## Ag$_2$ThP$_2$ (space group P$\bar{3}$m1, No. 164)
hybrid DFT (HSE06) results
Heyd–Scuseria–Ernzerhof (HSE06) bulk modulus B: 95 GPa
HSE06 shear modulus G: 48 GPa
Young's modulus E from the HSE06 hybrid functional: 124 GPa